First-principles data

Formula  Space group  Case  Functional  Remark  Result
OH-terminated α-cristobalite SiO2(101) bearing 4.9 single Si–OH groups per square nanometer  -  adsorbed product of the step Hf-O-H* + Ti(OMe)4 → Hf-O-Ti(OMe)3* + MeOH (earlier: HfCl4 binds at O-H and loses Cl as HCl, then H2O replaces the grafted group's Cl with OH, releasing HCl (three times)), coverage 0.61 × 10¹⁴ cm⁻²  r²SCAN on r²SCAN+rVV10 geometries  the product may have lower forms  change in the vacuum energy level from the adsorbate-free to the adsorbate-covered surface -0.89 eV
the Σ37 (610)[001] symmetric tilt grain boundary in diamond-cubic Si  -  -  r2SCAN meta-GGA  not checked against measurements  grain boundary energy 0.746 J m-2; interfacial excess volume per unit area 0.26 angstrom
gaseous SiMe3(NHSiMe3)  -  name: hexamethyldisilazane (HMDS)  PBE0-D3(BJ)//ωB97X-D3(BJ)  not checked against measurements  ionisation energy (vertical) 8.40 eV; first adiabatic ionization energy 8.04 eV
single Li atom on freestanding monolayer 1H-MoS2 with an O_S substitutional defect in the upper face  -  -  r²SCAN+rVV10  this method missed its lab check  Eb at the lowest-energy site, relative to the free atom (positive = bound) 2.34 eV; energy at the top of the pass-through barrier, relative to the atom far from the sheet 2.65 eV; energy at the most stable site relative to bulk Li -0.72 eV; ETS for penetration vs. bulk Li 4.27 eV; energy of the lowest-energy site referenced to the adatom on the pristine sheet -0.44 eV; relative energy of the pass-through transition state (zero: adatom on pristine sheet) 4.55 eV
slab model of the monoclinic ZrO2 (001) surface (P21/c, free-standing, 2 cation layers)  -  2 H2O(ads) per side per cell, cell area 27 Å²  HSE06 on r²SCAN+rVV10 geometries  not checked against measurements  formation energy relative to monoclinic P21/c bulk and gas-phase H2O at 0 K 19.9 meV per cation
InGaZnO4  P2/m  Li on Zn's site next to N on O's site, Ga and Zn ordered in rows, charge -1, spin 1/2, on the O site with 2 Ga and 2 Zn at a mean 2.03 Å, about Cs symmetry, nucleus: Ga with 4 O at 1.88 to 2.09 Å and 1 N at 1.90 Å, 1.9 Å from the atom with the most spin, mean of 2 alike  HSE06 hybrid DFT  the isotropic part lacks core polarization  ⁶⁹Ga A-tensor eigenvalue of least magnitude -130 MHz; intermediate-magnitude principal value of the ⁶⁹Ga hyperfine tensor -133 MHz; ⁶⁹Ga A-tensor eigenvalue of largest magnitude -136 MHz
anatase-TiO2 (101) surface without adsorbates  -  reaction MoO2Cl* → MoO2* + Cl* (further dissociation; following MoO2Cl2 → MoO2Cl* + Cl*; the grafted Mo is bonded to two O of the surface), periodic surface cell, 1.16 nm²  HSE06-D3(BJ)//r²SCAN+rVV10  not checked against measurements  forward reaction barrier, Ea,fwd 1.10 eV; ΔE‡_rev 0.97 eV
clean amorphous Al2O3 surface  -  reaction Al(Me2amd)* + H(Me2amd)(g) → Al(Me2amd)2* + H* (on O) (Me2amd = N,N'-dimethylacetamidinate) at a top Al atom (originally bonded to 3 O), 1.11 nm^2 surface supercell  RPBE//r²SCAN+rVV10  not checked against measurements; a state may be metastable; crowded by its periodic images; one patch of a glass that a learned potential made  ΔE_uptake of the ligand 0.50 eV
amorphous In-Ga-Zn oxide (In:Ga:Zn = 1:1:2)  -  O atom (bonded to 1 Ga and 2 Zn at 1.81 to 1.93 Å), defect-free, quenched sample 6  LAK on r²SCAN geometries  such values missed their lab check; a learned potential made the glass  ¹⁷O quadrupolar coupling constant C_Q 3.92 MHz
the reaction CCCHCHCC* → CHCHCC* + C2* on Mo(111)  -  -  harmonic transition-state theory on optB88-vdW//rev-vdW-DF2  the same calculation in rev-vdW-DF2 missed its lab check on barriers  log10 of the rate constant of the forward reaction in s⁻¹ at 200 °C -0.3; log10 of the rate constant of the forward reaction in s⁻¹ at 300 °C 2.0; log10 of the rate constant of the forward reaction in s⁻¹ at 400 °C 3.7; common logarithm of the rate constant of the back reaction in s⁻¹ per site, at 300 °C and unit coverages 1.2
non-crystalline In-Ga oxide of metal composition In:Ga = 1:2  -  O atom (bonded to 2 In and 1 Ga at 1.88 to 2.13 Å), sample 2, generated by quenching, no defect introduced  r2SCAN meta-GGA  such values missed their lab check; a learned potential made the glass  ¹⁷O quadrupolar coupling constant C_Q 4.89 MHz; quadrupolar asymmetry 0.43
the gas-phase dissociative ionization e⁻ + Ni(CO)3(NMe3) → Ni(CO)3 + NMe3⁺ + 2 e⁻  -  -  r²SCAN-D4//ωB97X-D3(BJ)  not checked against measurements  Eth (thermochemical, 0 K) 8.41 eV